[transition-state theory on ωB97M-V//r²SCAN+rVV10] a-SiO2 (4.1 OH/nm²), reaction [C11H19O2]* + Ru(EtCp)2 → EtCp* + [C11H19O2]Ru(EtCp)* (Ru(EtCp)2 = bis(ethylcyclopentadienyl)ruthenium) at a full inhibitor layer of 2,2,6,6-tetramethyl-3,5-heptanedione (enol) (bound by Hthd + OH* → C11H19O2* + H2O; 1.4 per nm²), less one molecule per cell,, 1.45 nm² cell, gas at 10 Pa (remark: not checked against measurements; from a constrained structure, not a true saddle; one patch of a glass that a learned potential made; the slab has a lower form; with estimated vibrations): lg(k/s⁻¹) for the reaction starting from the adsorbed state, 250 °C = -48.7
[r²SCAN with HSE06 band edges] zinc blende GaP, F interstitial defect, in the growth that favours it most, with chemical potentials relative to the elements of -3.53 eV for F (remark: a lower state may be missing; not checked against measurements): E_f(q = +1, EF = E_VBM) = 1.64 eV, E_f(q = -1, EF = E_VBM) = 2.65 eV, E_form (EF at midgap) = 1.52 eV
[DFT-r2SCAN] amorphous multicomponent oxide with In, Ga and Zn cations in a mole ratio of 5:1:6, Zn atom (bonded to 5 O; to 4 O without the defect; 2.34 Å from the defect) at an O vacancy holding one H (charge -1; as H on metal; the missing O was bonded to 2 In and 2 Zn; nearest metals Zn at 1.8 Å, In at 2.0 Å, Zn at 2.3 Å, In at 2.7 Å and In at 3.7 Å) (remark: not checked against measurements; a learned potential made the glass; it may ionize in a larger cell; metals trap two of the electrons, and in HSE06 such forms are almost never as stable as charge +1; without the cell's charged background, about 0.2 eV higher per unit of positive charge; with the core hole its sign may differ): initial-state Zn 1s core-level binding energy shift relative to the Zn average in the defect-free film = 0.08 eV, defect-induced initial-state shift in the Zn 1s binding energy of the same atom = -0.13 eV
[HSE06 on r²SCAN geometries] AlSb (space group F-43m), antiphase boundary on (110), after sliding sideways from the ideal structure (remark: not checked against measurements): fault energy per unit area = 430 mJ/m²
[DFT-PBEsol] ZrO2 (Pca2₁), (001) film at 0% biaxial strain, single domain, axis 1 the long one and 3 along the polarization as counted from fluorite (remark: not checked against measurements): piezoelectric modulus e33 = -1.57 C/m², piezoelectric modulus e31 = -1.57 C/m², piezoelectric modulus e32 = -1.80 C/m², piezoelectric modulus e15 = -0.26 C/m², piezoelectric modulus e24 = 0.78 C/m²
[DFT-PBEsol] IrYSi (space group Pnma, #62), r2SCAN structure, axes b < a < c: Sharvin conductance per unit area through the (001) plane = 0.250 ×10¹⁵ S/m², Sharvin conductance per unit area through the (100) plane = 0.246 ×10¹⁵ S/m², Sharvin conductance per unit area through the (010) plane = 0.323 ×10¹⁵ S/m², Sharvin conductance per unit area through the (110) plane = 0.309 ×10¹⁵ S/m², Sharvin conductance per unit area through the (101) plane = 0.248 ×10¹⁵ S/m², Sharvin conductance per unit area through the (011) plane = 0.330 ×10¹⁵ S/m²
[vdW-DF2] MoF6 on the bare (010) surface of orthorhombic NiSi (Pnma, b the shortest lattice parameter), coverage 0.89 per nm², intact (remark: partly dissociated, with a bond stretched by over 18%; the thin slab distorts; the surface is metastable, as it has a lower form; at best metastable, as a reacted form is lower in r2SCAN+rVV10): shortest bond from adsorbate F to surface Si = 1.72 Å
[DFT-r2SCAN] TiSi2 (space group Fddd, #70), Mn substituting for Ti: Mn Bader charge = 0.34 e, magnetic moment on the Mn atom = 2.32 μ_B, relaxation volume ΔV_rel = -5.7 Å³, shortest Mn-Si interatomic distance = 2.50 Å, shortest Mn-Ti interatomic distance = 3.20 Å